Calculated properties

clean α-Al2O3(0001) slab, surface Al atom (bonded to H and 3 O; 0.7 Å above the adsorbate-free surface's top heavy atom) beside reacted SiH2I2 (split into SiH (on O), H (on Al) and 2 × I (on Al)), coverage 0.73 per nm²
functional: PBEsol ΔSCF on r2SCAN+rVV10 geometries
remark: its lab check passed, but had no case like this; its calibration, in a metal, may not carry over; other products may be lower
Al 2p3/2 XPS binding energy referred to the vacuum level of the surface before adsorption and calibrated to a single measured peak: 77.66 eV

bare RuAl(110) surface, Al atom (bonded to 3 Cl, and to 2 Ru and Al of the surface) of intact adsorbed AlCl3, coverage 1.00 per nm²
functional: RPBE ΔSCF on r2SCAN+rVV10 geometries
remark: its lab check passed, but had no case like this; its calibration, in a metal, may not carry over; at best metastable, as a reacted form is lower
Al 2p3/2 core-level binding energy relative to EF (calibrated against one experimental peak): 73.87 eV

bare NiAl(110) surface, surface Al atom (bonded to 6 Ni and 4 Al, and to S of the adsorbate; level with the adsorbate-free surface's top heavy atom; one of 2 alike) beside adsorbed atomic S, coverage 1.08 per nm²
functional: RPBE ΔSCF on r2SCAN+rVV10 geometries
remark: its lab check passed, but had no case like this; its calibration, in a metal, may not carry over
Al 2p3/2 core-level binding energy relative to EF (calibrated against one experimental peak): 72.81 eV